First-principles data

revTPSS gives the (110) surface of zinc-blende SiGe (F-43m) (5.9 Å film, hydrogen-capped) (remark: doubtful: it includes the strain energy of another functional's geometry) an E_surf with the bulk solid and H₂ molecules as reference states of 0.242 J/m². PBEsol predicts that the (100) surface of Sn2SiGe3 (Imm2) (6.3 Å film, hydrogen-capped) has an E_surf with the bulk solid and H₂ molecules as reference states of 0.343 J/m². r2SCAN predicts that SnSi₂(101) surface (No. 141) (12.0 Å film, hydrogen-capped) has an E_surf with the bulk solid and H₂ molecules as reference states of 0.189 J/m². PW91 gives c-Si(001) surface (16.3 Å film, hydrogen-capped) (remark: doubtful: it includes the strain energy of another functional's geometry) an E_surf with the bulk solid and H₂ molecules as reference states of 0.468 J/m². PET-OMat-S (machine-learned potential) gives the (111) facet of diamond (C) (16.4 Å film, hydrogen-capped) an E_surf with the bulk solid and H₂ molecules as reference states of -0.994 J/m². revPBE predicts that ordered Ge₀.₇₅Si₀.₂₅(11-20) surface (No. 156) (12.0 Å film, hydrogen-capped) (remark: doubtful: it includes the strain energy of another functional's geometry) has an E_surf with the bulk solid and H₂ molecules as reference states of 0.189 J/m². PET-OMat-S (machine-learned potential) predicts that diamond-cubic Ge(111) surface (19.7 Å film, hydrogen-capped) has an E_surf with the bulk solid and H₂ molecules as reference states of 0.215 J/m². PET-OMAD-S (machine-learned potential) gives ordered Si₀.₅Sn₀.₅(0001) surface (No. 187) (21.1 Å film, hydrogen-capped) an E_surf with the bulk solid and H₂ molecules as reference states of 0.423 J/m².